{"compound": "added Ge atom in a-Zr2Al2O7", "system": "averaged over the lowest-energy site in each cell", "method": "HSE06 on r2SCAN geometries", "remark": "not checked against measurements; a learned potential made the glass", "transition level above valence band (+4/+2) [eV]": 2.89, "transition level above valence band (+2/0) [eV]": 3.95}
{"compound": "amorphous BN (sp²-bonded) containing one interstitial Co atom", "system": "charge state 0, ground-state site in each structural model, averaged over models", "method": "PBEsol on r2SCAN geometries", "remark": "not checked against measurements; the glass is a bond-switching model; the glass settled further in some cells; charge or spin leaves the guest in some cells; an electronic state is unsure; this method may prefer other sites", "solution energy (against bulk Co) [eV]": 2.02, "solution energy (against a free Co atom) [eV]": -3.80}
{"compound": "interstitial O near the interface of Al2O3 on cation-terminated In0.5Ga0.5As(001)", "system": "0.7 Å into the In0.5Ga0.5As from interface 2, the lower cation-terminated (001) face of In0.5Ga0.5As against Al2O3, bonded to 1 As + 1 In at charge +2, bonded to 1 Al + 1 Ga + 1 In at charge -2", "method": "DFT-r2SCAN", "remark": "one site in one model; includes a wider rearrangement of the stack; the defect moves or rebonds away from this site; not converged with the cell's size; a charge may be bound only by the small cell; its depth differs with its charge; the same calculation in HSE06 missed its lab check", "effective correlation energy U (charge -1) [eV]": -0.71}
{"compound": "amorphous Ga-Zn oxide (Ga:Zn = 1:5)", "system": "O atom (bonded to 1 Ga and 2 Zn at 1.81 to 1.93 Å), defect-free, quenched sample 5", "method": "LAK on r2SCAN geometries", "remark": "such values missed their lab check; a learned potential made the glass", "quadrupole coupling C_Q of ¹⁷O [MHz]": 3.60}
{"compound": "beta-Si3N4", "space_group": "P63/m", "system": "Tc on Si's site, charge -2, spin 1/2, about C1 symmetry", "method": "PBEsol on HSE06 geometries", "net spin on all the N atoms [electrons]": 0.25, "net spin on all the Si atoms [electrons]": 0.09, "net spin on all the Tc atoms [electrons]": 0.66}
{"compound": "amorphous indium gallium zinc oxide with an atomic ratio of In:Ga:Zn = 4:2:3", "system": "O atom (bonded to 2 In and 2 Zn; 2.70 Å from the defect) at an O vacancy holding one H (charge -1; as H on metal; the missing O was bonded to 2 In and 2 Zn; nearest metals In at 1.7 Å, In at 2.1 Å, Zn at 2.3 Å, Zn at 2.3 Å and In at 3.2 Å)", "method": "HSE06 on r2SCAN geometries", "remark": "such values missed their lab check; a learned potential made the glass; metals trap two of the electrons, and in HSE06 such forms are almost never as stable as charge +1", "quadrupole coupling C_Q of ¹⁷O [MHz]": 2.84}
{"compound": "amorphous indium gallium zinc oxide with an atomic ratio of In:Ga:Zn = 2:1:3", "system": "Ga atom (with a share of the trapped electrons; neighbours O at 1.88, 1.93 and 1.96 Å; nearest metal Zn at 2.65 Å; 1.74 Å from the defect) at an O vacancy holding one H (charge -1; as H on metal; the missing O was bonded to 1 In, 1 Ga and 1 Zn; nearest metals Zn at 1.7 Å, Ga at 1.7 Å, In at 2.3 Å, In at 2.8 Å and Zn at 3.2 Å)", "method": "HSE06 on r2SCAN geometries", "remark": "such values missed their lab check; a learned potential made the glass; it may ionize in a larger cell; metals trap two of the electrons, and in HSE06 such forms are almost never as stable as charge +1", "quadrupole coupling C_Q of ⁷¹Ga [MHz]": -21.9, "field-gradient asymmetry η": 0.59}
{"compound": "gallium phosphide", "system": "complex formed by substitutional O on the P site and a missing Ga atom (O_P–v_Ga), charge -1, spin 1/2, about C1 symmetry, nucleus: Ga with 4 P at 2.36 to 2.41 Å, 5.58 Å from the atom with the most spin", "method": "DD-PBE0 on HSE06 geometries", "remark": "the isotropic part lacks core polarization", "isotropic ⁶⁹Ga hyperfine coupling a [MHz]": 41.0, "axial ⁶⁹Ga hyperfine coupling b (A∥ = a + 2b) [MHz]": 8.76}
{"compound": "interstitial B at the Σ9 (221)[1-10] symmetric tilt grain boundary in CsCl-type NiAl", "system": "one B atom per 0.25 nm² of GB area, tension normal to the GB at 0 K, lateral lattice parameters fixed, 56-site bicrystal, minimum width 4.0 Å, GB spacing 14 Å, strain relative to the length of the clean bicrystal", "method": "DFT-r2SCAN", "remark": "a lower structure of the boundary may exist", "distance between the Al-Ni neighbours that the load stretches most (at 0% strain) [Å]": 2.39, "radius of the largest void, to the nearest nucleus (at 0% strain) [Å]": 2.1}
{"compound": "α-aluminum oxide", "space_group": "R-3c", "system": "Ta in an interstitial position (Ta_i), charge -1, spin 1, about C1 symmetry, nucleus: Al with 4 O at 1.81 to 1.91 Å, 2.34 Å from the atom with the most spin", "method": "DD-PBE0 on HSE06 geometries", "remark": "this charge is never the stable one; the ground state is unsure", "quadrupole coupling eQVzz/h of ²⁷Al [MHz]": -16.6, "net spin on the atom (in its Voronoi cell) [electrons]": 0.048}
{"compound": "amorphous HfO2 with 6.7 OH per nm²", "system": "C atom (in C9H17N2Zr; bonded to 3 H and N; C-N 1.47 Å) of the adsorbed product of the step O-H* + ZrCp(NMe2)3 → O-Zr(C5H5)(NMe2)2* + HNMe2, coverage 0.84 per nm²", "method": "r2SCAN+rVV10", "remark": "one small patch, and a learned potential made the glass; the product may have lower forms", "bond length C-H [Å]": 1.10, "height above the adsorbate-free surface's top heavy atom [Å]": -0.2}
{"compound": "Mo at the Σ9 (221)[1-10] symmetric tilt grain boundary in fcc Ir", "system": "substituting for Ir, 4.51 solute atoms per nm²", "method": "DFT-r2SCAN", "shortest Mo-Ir distance [Å]": 2.65, "shortest Mo-Mo distance [Å]": 2.72, "Bader charge of the Mo solute [e]": 1.10, "expansion normal to the boundary, relative to the clean one [Å]": 0.01}
{"compound": "amorphous In-Ga oxide (In:Ga = 2:1)", "system": "O atom (bonded to 3 In and 1 Ga; 3.65 Å from the defect) at interstitial H (charge +1; as a hydroxyl; nearest metals In at 2.5 Å, Ga at 2.6 Å, In at 2.6 Å, Ga at 2.8 Å and In at 2.8 Å)", "method": "HSE06 on r2SCAN geometries", "remark": "such values missed their lab check; a learned potential made the glass", "quadrupole coupling C_Q of ¹⁷O [MHz]": -3.26}
{"compound": "pristine GaN(10-10)", "system": "ordered monolayer of the thiol C2H6S (R-SH → RS* + H*, R = ethyl, H* on a surface anion), coverage 3.04 molecules nm⁻², 1 per surface cell", "method": "optB88-vdW on rev-vdW-DF2 geometries", "remark": "not checked against measurements", "reaction energy per molecule (from the uncoated surface and the gas, negative if favourable) [eV]": -2.96}
{"compound": "breaking of the Si-O bond in a cluster model of SiGe, SiH(GeH3)2-OH, on reaction with HF2⁻ in the aqueous phase", "system": "associative pathway, 3 additional explicit waters, etchant concentration 1 mol/L", "method": "PBE0-D3(BJ)/SMD//B3LYP-D4", "remark": "this method missed its lab check", "Gibbs energy of the reactant complex relative to the separated reactants (25 °C) [kJ/mol]": 15.2, "Gibbs energy of the first transition state relative to the separated reactants (Si-F forms, 25 °C) [kJ/mol]": 58.0, "Gibbs energy of the intermediate relative to the separated reactants (adduct, 25 °C) [kJ/mol]": 38.6, "Gibbs energy of the second transition state relative to the separated reactants (Si-O breaks and 2 H transfers, 25 °C) [kJ/mol]": 47.6, "Gibbs energy of the product complex relative to the separated reactants (25 °C) [kJ/mol]": 10.7}
{"compound": "heavily doped InGaZnO4 (R3m) in which 3.1×10²¹ tungsten atoms per cm³ replace 25% of the zinc atoms", "system": "gallium and zinc occupying different crystal layers, neutral dopant superlattice, r2SCAN cell parameters of the undoped host, site symmetry m (Cs), SOC excluded", "method": "HSE06 on r2SCAN geometries", "remark": "not checked against measurements; another form is close in energy, and other methods may prefer it; unreliable, as the coarse k-mesh may polarize the carriers falsely", "spin splitting of the conduction band edge (minority minus majority) [eV]": 0.426}
{"compound": "the reaction Ru(C6H6)(chd)* → Ru(chd)* + C6H6* on Al-terminated RuAl(100) precovered with 16.1 H per nm²", "system": "1.61 nm² cell, chd: 1,3-cyclohexadiene", "method": "harmonic transition-state theory on rev-vdW-DF2", "remark": "this method missed its lab check on clean surfaces' barriers; any barrier to entering the layer is left out; DFT didn't follow the whole path; may be too fast, as any rise to the separated fragments isn't counted", "log10 of the reaction probability per collision from the gas (300 °C, if the layer doesn't block it)": -1.4}
{"compound": "4H-silicon carbide", "system": "complex formed by substitutional P on the Si site and substitutional vanadium on the Si site, 4H polytype, charge 0, spin 1, on the quasi-cubic site of Si and the quasi-cubic site of Si, about C1 symmetry, nucleus: P with 4 C at 1.76 to 1.83 Å, part of the defect, 3.11 Å from the atom with the most spin", "method": "DD-PBE0 on HSE06 geometries", "net spin on the atom (in its Voronoi cell) [electrons]": 0.013}
{"compound": "nickel monosilicide", "space_group": "Pnma", "system": "one Br atom captured by the Si monovacancy, Br with 6 Ni and 2 Si neighbors, incl. vacancy formation, μ_Br from HBr with H2 released, μ_Si from pure Si", "method": "PBEsol on rescaled r2SCAN geometries", "remark": "not checked against measurements", "solution energy (without zero-point energy) [eV]": 3.60, "solution energy (with zero-point energy from r2SCAN) [eV]": 3.61}
{"compound": "α-cristobalite SiO2(101) slab with 4.9 single Si–OH groups per square nanometer of surface", "system": "reaction In-O-H* + SiMe3(NMe2) → In-O-SiMe3* + HNMe2 (next cycle's ligand exchange; following O-H* + InMe3 → O-InMe2* + CH4 and then O-InMe2* + H2O → O-InMe(OH)* + CH4 and then O-InMe(OH)* + H2O → O-In(OH)2* + CH4; the grafted In is bonded to one O and one OH of the surface), periodic cell with a 1.63 nm² cross section", "method": "RPBE//r2SCAN+rVV10", "remark": "r2SCAN+rVV10 missed its lab check on barriers; a higher saddle may lie on the way; a lower path may exist; the saddle covers only a later part of the step; the saddle covers only part of the step; the starting surface has a lower form", "reverse barrier (from the adsorbed products) [eV]": 1.77}
{"compound": "O on N's site with added H near the interface of Al2O3 on GaN(0001)", "system": "at a depth of 6.2 Å in GaN, measured from interface 2 between its N face (000-1) and Al2O3", "method": "HISS", "remark": "one site in one model; a metastable level in HSE06; the passivant doesn't stay bonded at the defect; the same calculation in HSE06 missed its lab check", "transition level above valence band of GaN (+2/+1) [eV]": 3.80, "transition level above valence band of GaN (+1/0) [eV]": 1.55}
{"compound": "AlAs:O (F-43m, [O] = 1.4×10²¹ cm⁻³, 6.25% of the As sublattice)", "system": "neutral dopants in a periodic supercell, lattice constants fixed at the undoped r2SCAN values, 3m site symmetry, without SOC", "method": "HSE06 on r2SCAN geometries", "remark": "not checked against measurements", "shift of the valence band edge on doping (aligned at the host's cores) [eV]": -0.058, "spectral weight kept by the valence band edge [%]": 79, "share of the valence band edge on O [%]": 1.0, "spin splitting of the valence band edge (minority minus majority) [eV]": 0.027, "shift of the conduction band edge on doping (aligned at the host's cores) [eV]": 0.106, "spectral weight kept by the conduction band edge [%]": 86}
{"compound": "CH2NC adsorbate on Al/Cu-terminated η2-CuAl(001) slab (axes b < c < a)", "method": "r2SCAN+rVV10//rev-vdW-DF2", "remark": "the same calculation in rev-vdW-DF2 missed its lab check", "formation energy (against CH4(g), NH3(g) and H2(g)) [eV]": 3.63}
{"compound": "the gas-phase dissociative ionization e⁻ + HfCp(NMe2) → HfCp + NMe2⁺ (rearranged) + 2 e⁻", "method": "CCSD(T)//ωB97X-D3(BJ)", "remark": "not checked against measurements; spin-contaminated", "thermochemical threshold energy at 0 K [eV]": 9.55}
{"compound": "amorphous In-Ga oxide (In:Ga = 1:2)", "system": "Ga atom (bonded to 5 O; to 4 O without the defect; 3.58 Å from the defect) at an O vacancy (charge 0; the missing O was bonded to 3 Ga; nearest metals Ga at 1.6 Å, Ga at 2.0 Å, Ga at 2.1 Å, In at 3.3 Å and Ga at 3.4 Å)", "method": "DFT-r2SCAN", "remark": "such values missed their lab check; a learned potential made the glass; includes a lasting rearrangement of the glass", "quadrupole coupling C_Q of ⁷¹Ga [MHz]": -15.4, "field-gradient asymmetry η": 0.78}
{"compound": "gas-phase abstraction process Al(CH3CH(CH3)O)(CH3)2 + CF3 → Al(CH3C(CH3)O)(CH3)2 + CHF3", "method": "PW6B95-D3(BJ)//ωB97X-D3(BJ)", "remark": "the same calculation in ωB97M-V missed its lab check on activation energies", "activation enthalpy at 298 K (from separated reactants, doublet path) [kJ/mol]": -2.6}
{"compound": "amorphous oxide of In and Zn in the atomic ratio 1:1", "system": "O atom (bonded to 4 In; 3.00 Å from the defect) at an O vacancy (charge 0; the missing O was bonded to 2 In and 2 Zn; nearest metals In at 1.7 Å, In at 2.0 Å, Zn at 2.1 Å, Zn at 2.5 Å and In at 3.6 Å)", "method": "HSE06 on r2SCAN geometries", "remark": "such values missed their lab check; a learned potential made the glass", "quadrupole coupling C_Q of ¹⁷O [MHz]": -1.89}
{"compound": "rhodium silicide", "space_group": "Pnma", "system": "substitutional Ir on the Si site (Ir_Si)", "method": "PBEsol on r2SCAN geometries", "remark": "not checked against measurements; may not be converged with the cell's size", "solution energy (against bulk Ir and bulk Si) [eV]": 3.91}
{"compound": "amorphous Ga-Zn oxide (Ga:Zn = 5:1)", "system": "Ga atom (bonded to 4 O; to 5 O without the defect; 2.28 Å from the defect) at an O vacancy holding one H (charge +1; as H on metal; the missing O was bonded to 3 Ga; nearest metals Ga at 1.7 Å, Ga at 2.3 Å, Ga at 2.5 Å, Ga at 2.9 Å and Ga at 3.3 Å)", "method": "LAK on r2SCAN geometries", "remark": "such values missed their lab check; a learned potential made the glass", "quadrupole coupling C_Q of ⁷¹Ga [MHz]": 25.6}
{"compound": "Rh(hfac)(CO)2 adsorbed on Rh(111) precovered with 10.2 Si per nm²", "system": "1.57 nm² cell, hfac: hexafluoroacetylacetonate", "method": "optB88-vdW//rev-vdW-DF2", "remark": "the same calculation in rev-vdW-DF2 missed its lab check on clean surfaces; the surface itself rearranges; it binds differently on the clean surface", "change in adsorption energy from the clean surface (positive if weaker) [eV]": 0.26}
{"compound": "scission of the germanium–oxygen bond in Ge(OH)3-OSiH3 (a molecular model for the oxide of SiGe) by HF in water", "system": "associative pathway, 6 additional explicit waters, etchant concentration 1 mol/L", "method": "PBE0-D3(BJ)/SMD//B3LYP-D4", "remark": "this method missed its lab check", "Gibbs energy barrier at 25 °C (largest rise from the reactants or any minimum reached first) [kJ/mol]": 39.9, "log10 of the Eyring rate per bond in s⁻¹ (25 °C, 1 mol/L of etchant)": 5.8}
{"compound": "amorphous oxide of Ga and Zn in the atomic ratio 1:2", "system": "Zn atom (bonded to 4 O; 3.67 Å from the defect) at an O vacancy holding one H (charge -1; as H on metal; the missing O was bonded to 3 Ga; nearest metals Ga at 1.5 Å, Ga at 1.9 Å, Ga at 2.0 Å, Zn at 2.5 Å and Zn at 3.4 Å)", "method": "HSE06 on r2SCAN geometries", "remark": "such values missed their lab check; a learned potential made the glass; it may ionize in a larger cell; metals trap two of the electrons, and in HSE06 such forms are almost never as stable as charge +1", "quadrupole coupling C_Q of ⁶⁷Zn [MHz]": 19.1}